Computed values

| crystal | symmetry | theory | electrons per atom (filled shells, Ba 5p) | band centre from the valence band top (filled shells, Ba 5p) [eV] | electrons per atom (filled shells, Ga 4s) | band centre from the valence band top (filled shells, Ga 4s) [eV] | electrons per atom (filled shells, Ga 4p) | band centre from the valence band top (filled shells, Ga 4p) [eV] |
|---|---|---|---|---|---|---|---|---|
| Ba2Ga2O5 | Imma | r²SCAN | 5.8 | -10.22 | 0.5 | -5.77 | 0.8 | -3.39 |